DFT results

formula	space group	system	functional	remark	result
Ta2C	P-3m1	Rh on Ta's site	RPBE on r2SCAN geometries	not checked against measurements	solution energy (against bulk Rh and bulk Ta) 1.81 eV
cubic hafnium monocarbide (HfC)	Fm-3m	Cr incorporated on the Hf sublattice	RPBE on r2SCAN geometries	not checked against measurements	solution energy (against bulk Cr and bulk Hf) 3.28 eV
amorphous ZrSiO₄ network	-	one H2O molecule, lowest-energy interstitial site of one cell, centre 2.42 Å from the nearest pristine host atom, shortest contact with the host H···O 1.60 Å	rev-vdW-DF2 on r2SCAN+rVV10 geometries	not checked against measurements; a learned potential made the glass; bonds of the glass change; for the intact gas, which may also react with the glass	solution energy (from the free gas, negative if bound) -1.06 eV
hexagonal titanium (Ti)	P6₃/mmc	Pd at a substitutional site	PBEsol on r2SCAN geometries	not checked against measurements	solution energy (against bulk Pd) -0.92 eV
additional rhodium atom in the amorphous Hf₂Si₂O₅N₂ matrix	-	charge state -1, E_F at midgap, averaged over the lowest-energy site of each cell	PBEsol on r2SCAN geometries	not checked against measurements; a learned potential made the glass	solution energy (against bulk Rh) 2.18 eV; solution energy (against a free Rh atom) -4.49 eV
interstitial Rh atom in densified a-SiO₂	-	charge state 0, ground-state site in each structural model, averaged over models	r2SCAN meta-GGA	not checked against measurements; the glass is a bond-switching model	solution energy (against bulk Rh) 3.73 eV; solution energy (against a free Rh atom) -1.68 eV
an extra Mg atom in amorphous La2Si2O7	-	charge 0, mean over cells' lowest sites	PBEsol on r2SCAN geometries	not checked against measurements; a learned potential made the glass; charge or spin leaves the guest in some cells; the glass settled further in some cells	solution energy (against bulk Mg) -0.58 eV; solution energy (against a free Mg atom) -2.30 eV
hexagonal vanadium aluminum carbide (V₂AlC)	P6₃/mmc	Ta incorporated on the Al sublattice	optB86b-vdW on r2SCAN geometries	not checked against measurements	solution energy (against bulk Ta and bulk Al) 0.99 eV
cubic nickel disilicide (NiSi₂)	Fm-3m	K incorporated on the Si sublattice	optB86b-vdW on r2SCAN geometries	not checked against measurements	solution energy (against bulk K and bulk Si) 3.94 eV
RuSi	Pm-3m	W on Ru's site, rich limits set by the pure elements or spontaneous vacancies, ignoring other compounds	PBEsol on r2SCAN geometries	not checked against measurements; may not be converged with the cell's size	solution energy (Ru-rich, W from bulk W) 0.89 eV; solution energy (Si-rich, W from bulk W) -0.03 eV
tetragonal niobium trialuminide (NbAl₃)	I4/mmm	Os incorporated on the Al sublattice, most favorable crystallographically distinct site, rich conditions limited only by the pure elements or spontaneous vacancies, no other intermetallics or compounds included	r2SCAN meta-GGA	not checked against measurements	solution energy (Nb-rich, Os from bulk Os) 1.07 eV; solution energy (Al-rich, Os from bulk Os) 1.71 eV
TiAlN2	I41/amd	interstitial Be, an ordered alloy	PBEsol on r2SCAN geometries	not checked against measurements	solution energy (against bulk Be) 4.13 eV
TiN	Fm-3m	V on Ti's site	PBEsol on r2SCAN geometries	not checked against measurements	solution energy (against bulk V and bulk Ti) 1.49 eV
amorphous Zr₂Al₂O₇ network	-	one Ne atom, lowest-energy interstitial site of one cell, centre 2.55 Å from the nearest pristine host atom, shortest contact with the host Ne···O 2.61 Å	rev-vdW-DF2 on r2SCAN+rVV10 geometries	not checked against measurements; a learned potential made the glass	solution energy (from the free gas, negative if bound) 0.42 eV
additional phosphorus atom in the amorphous Ru₄₆W₂₈N₂₆ matrix	-	seeded in the largest open-volume sites and relaxed, site-averaged	RPBE on r2SCAN geometries	not checked against measurements; a learned potential made the glass; the glass settled further at some sites	solution energy (against bulk P) -0.49 eV
additional iridium atom in the amorphous Hf₂Si₂O₅N₂ matrix	-	charge state +3, E_F at midgap, averaged over the lowest-energy site of each cell	PBEsol on r2SCAN geometries	not checked against measurements; a learned potential made the glass	solution energy (against bulk Ir) 4.69 eV; solution energy (against a free Ir atom) -3.69 eV
cubic niobium monocarbide (NbC)	Fm-3m	Ta incorporated on the Nb sublattice, chemical potentials bounded by the elemental phases or spontaneous vacancy formation, competing compounds not considered	optB86b-vdW on r2SCAN geometries	not checked against measurements	solution energy (Nb-rich, Ta from bulk Ta) -1.30 eV; solution energy (C-rich, Ta from bulk Ta) -1.43 eV
interstitial Ni atom in phosphosilicate glass with P/Si ratio 1/8	-	charge state +1, E_F at midgap, averaged over the lowest-energy site of each cell	HSE06 on r2SCAN geometries	not checked against measurements; the glass is a bond-switching model	solution energy (against a free Ni atom) -2.60 eV
hexagonal vanadium mononitride (VN)	P-6m2	Pt incorporated on the N sublattice	PBEsol on r2SCAN geometries	not checked against measurements; may not be converged with the cell's size	solution energy (against bulk Pt and N2) 10.19 eV
an extra Ir atom in amorphous SiO2 with one OH group to six Si	-	charge -1, Fermi level at mid-gap, mean over cells' lowest sites	DD-PBE0 on r2SCAN geometries	not checked against measurements; the glass is a bond-switching model	solution energy (against a free Ir atom) -0.46 eV
hexagonal cobalt (Co)	P6₃/mmc	interstitial S atom, ferromagnetic, lowest-energy site, S coordinated by 7 Co, referenced to H₂S with H₂ released	RPBE	not checked against measurements	solution energy (without zero-point energy) 2.77 eV; solution energy (with zero-point energy) 2.72 eV
TaSi2	P6222	interstitial Os	PBEsol on r2SCAN geometries	not checked against measurements	solution energy (against bulk Os) 3.58 eV
silicon-rich amorphous SiN:H network in which H makes up 13% of the atoms (Si₅₂N₅₆H₁₆ cell)	-	one HF molecule, lowest-energy interstitial site of one cell, centre 2.29 Å from the nearest pristine host atom, shortest contact with the host H···N 1.62 Å	r2SCAN+rVV10	not checked against measurements; the glass is a bond-switching model; for the intact gas, which may also react with the glass	solution energy (from the free gas, negative if bound) -0.80 eV; zero-point correction to the solution energy 0.06 eV
tetragonal Nb₄N₃	I4/mmm	one B atom captured by the Nb monovacancy, the lowest of the inequivalent Nb sites, B next to 5 Nb, including the vacancy's formation, B taken from α-rhombohedral B, removed Nb referred to the pure element	r2SCAN meta-GGA	not checked against measurements; a site further from the vacancy may bind it more	solution energy (without zero-point energy) 0.83 eV